bare, unpassivated (001) surface of the C54 polymorph of TiSi2, surface Ti atom (bonded to 10 Si, and to Ru of the adsorbate; 2.1 Å below the adsorbate-free surface's top heavy atom) beside reacted RuO4 (split into O3Ru (on Si and Ti) and O (on Si and Ti)), adsorption density 0.64 nm⁻²; r²SCAN on r²SCAN+rVV10 geometries (remark: the thin slab distorts; the surface is metastable, as it has a lower form; other products may be lower); Bader charge of Ti (ground state): 1.25 e; Bader charge of Ti (with the core hole, counting its charge): 0.84 e
bare TiN(100), surface Ti atom (bonded to 5 N, and to Cl of the adsorbate; 0.1 Å above the adsorbate-free surface's top heavy atom) beside reacted HCl (split into Cl (on Ti) and H (on Ti)), coverage 0.86 per nm²; r²SCAN on r²SCAN+rVV10 geometries (remark: other products may be lower); Bader charge of Ti (ground state): 1.94 e; Bader charge of Ti (with the core hole, counting its charge): 1.56 e
bare TiO2 anatase (101) surface, surface Ti atom (bonded to 5 O, and to Cl of the adsorbate; 0.4 Å below the adsorbate-free surface's top heavy atom) beside reacted SiMe3Cl (split into C3H9Si (on O) and Cl (on Ti)), adsorption density 0.86 nm⁻²; r²SCAN on r²SCAN+rVV10 geometries (remark: other products may be lower); Bader charge of Ti (ground state): 2.27 e; Bader charge of Ti (with the core hole, counting its charge): 2.05 e